Computed values

Sc3SnO in P4/mbm, #127, temperature: 300 / PET-MAD, anharmonic (SCPH), static frequency at 300 K, on a structure that the potential relaxed and DFT didn't / static frequency of the lowest-lying zone-centre optic mode at 300 K by SCPH with a machine-learning interatomic potential: 161 1/cm
Sc2N in R-3m, #166, temperature: 300 / PET-OMAD, anharmonic (SCPH), static frequency at 300 K, on a structure that the potential relaxed and DFT didn't / static frequency of the lowest-lying zone-centre optic mode at 300 K by SCPH with a machine-learning interatomic potential: 205 1/cm
Hf3AlN in Cmcm, temperature: 300 / PET-OMAD, anharmonic (SCPH), static frequency at 300 K, on a structure that the potential relaxed and DFT didn't / static frequency of the lowest-lying zone-centre optic mode at 300 K by SCPH with a machine-learning interatomic potential: 82 1/cm
Ga3VO7 in R3m, #160, temperature: 300 / PET-MAD, anharmonic (SCPH), static frequency at 300 K, on a structure that the potential relaxed and DFT didn't / static frequency of the lowest-lying zone-centre optic mode at 300 K by SCPH with a machine-learning interatomic potential: 32 1/cm
YAl3B4O12 in R32, #155, temperature: 300 / PET-MAD, anharmonic (SCPH), static frequency at 300 K, on a structure that the potential relaxed and DFT didn't / static frequency of the lowest-lying zone-centre optic mode at 300 K by SCPH with a machine-learning interatomic potential: 81 1/cm
LaIrO4 in P2_1/c, #14, temperature: 300 / PET-OMat, anharmonic (SCPH), static frequency at 300 K, on a structure that the potential relaxed and DFT didn't / static frequency of the lowest-lying zone-centre optic mode at 300 K by SCPH with a machine-learning interatomic potential: 52 1/cm
NdRu3B2 in P6/mmm, #191, temperature: 300 / PET-OMat, anharmonic (SCPH), static frequency at 300 K, on a structure that the potential relaxed and DFT didn't / static frequency of the lowest-lying zone-centre optic mode at 300 K by SCPH with a machine-learning interatomic potential: 67 1/cm
AgIn2AsTe2 in I-4m2, #119, temperature: 300 / PET-MAD, anharmonic (SCPH), static frequency at 300 K, on a structure that the potential relaxed and DFT didn't / static frequency of the lowest-lying zone-centre optic mode at 300 K by SCPH with a machine-learning interatomic potential: 31 1/cm